At the DFT-r2SCAN level, Be2Cd2ZnTe5 [R3m] shows a hole conductivity effective mass (directional harmonic mean) of 0.322 m_e. According to DFT-HSE06, Al₂Ag₂La [#139] has a lowest ω_opt(Γ) (< 0 if imaginary) of 60.04 cm⁻¹. According to DFT-r2SCAN, Zn₂Ba₂AsSbF₂ [#99] (uniaxial [100] strain of -1%) has an E_strain of 0.629 meV/atom and a uniaxial stress (tension positive) of -0.893 GPa. At the DFT-PBEsol level, GaY₃ [#123] shows a basal-plane resistivity due to electron-phonon scattering at room temperature of 68.31 μΩ-cm, an e-ph resistivity at room temperature (I ∥ c) of 58.46 μΩ-cm, an e-ph coupling constant of 0.635 and an electron mean free path at room temperature of 2.421 nm. According to DFT-r2SCAN, SnNiAu₂ [#123] has an electronic density of states near the Fermi level (within about 0.2 eV) of 0.585 states/eV per atom, an average vF of 5.646 10⁵ m/s, a ħω_p (directional average) of 5.928 eV, an in-plane Drude plasma frequency of 6.099 eV, a Drude plasma frequency for light polarized along c of 5.571 eV and a ⟨ρλ⟩ (orientational average) of 9.415 10⁻¹⁶ Ω m². According to SevenNet-l3i5 (machine-learned potential), ZrSrSe₂ [#194] has a Hill shear modulus of 33.58 GPa, a VRH Young's modulus of 85.50 GPa, an elastic constant C11 of 91.77 GPa, an elastic constant C12 of 44.84 GPa, an elastic constant C13 of 43.28 GPa and an elastic constant C33 of 123.3 GPa. According to DFT-r2SCAN, L12 Pt₃V (uniaxial [001] strain of +1.5%) has a lowest ω_opt(Γ) (< 0 if imaginary) of 107.1 cm⁻¹. At the DFT-PBEsol level, BaAgZn6 [P4/mmm] shows an elastic constant C11 of 97.96 GPa, an elastic constant C12 of 22.61 GPa, an elastic constant C13 of 51.08 GPa, an elastic constant C33 of 78.65 GPa and an elastic constant C44 of -14.79 GPa. At the DFT-r2SCAN level, TaNb2Ti2N5 [P3m1] (on the lattice of TaNb2V2N5) shows a calculated energy gap of 0.00 eV. At the DFT-r2SCAN level, PbSn3Te2Se2 [Cmmm] shows an average nearest-neighbor distance around Se (CN = 6) of 3.126 Å. According to DFT-PBEsol, CdSnGeZnSe4 [Pm] has a calculated energy gap of 0.32 eV. At the evGW@r²SCAN level, Sc3InN4 [I4/mmm] shows a calculated energy gap of 1.96 eV. At the DFT-r2SCAN level, NbTaIn₂O₈ [#3] ((010) in-plane biaxial strain of +1.5%) (remark: without LO-TO splitting) shows a highest optical phonon frequency at Γ of 801 cm⁻¹. At the DFT-r2SCAN level, GaBa₅ [#123] shows an average volume per atom of 54.6 Å^3/atom. According to SCAN, IrSiGe [Pmn21] has an electronic density of states near the Fermi level (within about 0.4 eV) of 0.357 states/eV per atom. According to DFT-PBEsol, Ni₅Hf [#65] has a formation energy of -0.30 eV/atom. At the HISS level, Cu₄YMg [#216] shows an average volume per atom of 15.9 Å^3/atom. According to HSE12s, BaCu2SiSe2Te2 [C2] has an aggregate shear-wave velocity VS of 1.747 km s⁻¹ and a θD from elastic constants of 191.0 K. According to DFT-HSE06, Cu₂CaSiO₄ [#121] (remark: doubtful: it relaxed to a cell whose proportions differ from the given one's by over 8%) has a lowest ω_opt(Γ) (< 0 if imaginary) of 66.28 cm⁻¹. According to DFT-r2SCAN, OsThH₆ [#166] ((101̄0) in-plane biaxial strain of +2%) has a lowest ω_opt(Γ) (< 0 if imaginary) of 53.53 cm⁻¹, an average ε∞ of 8.111 and a directionally averaged long-wavelength refractive index of 2.848. At the PET-MAD-S 1.6 (machine-learned potential) level, Cd6S3Se2Te [C2/m] shows a lowest ω_opt(Γ) (< 0 if imaginary) of 31.02 cm⁻¹. At the SevenNet-0 (machine-learned potential) level, Si4C3Ge [Pmm2] (at 3 GPa) (remark: without LO-TO splitting) shows a highest optical phonon frequency at Γ of 734 cm⁻¹. According to DD-r²SCANH, NaKCsSb [#164] (uniaxial [112̄0] strain of -1.5%) has a calculated minimum direct energy gap of 1.405 eV. According to rev-vdW-DF2, trigonal Se [P3121] (+3% uniaxial strain along [0001]) has an E_strain of 4.392 meV/atom and a uniaxial stress (tension positive) of 1.894 GPa.